Calculated properties

At the optB88-vdW level, the (100) surface plane of barium gold indium germanide (BaAuIn₂Ge) (space group I4mm) (9.3 Å thin film) shows a work function of 3.83 eV.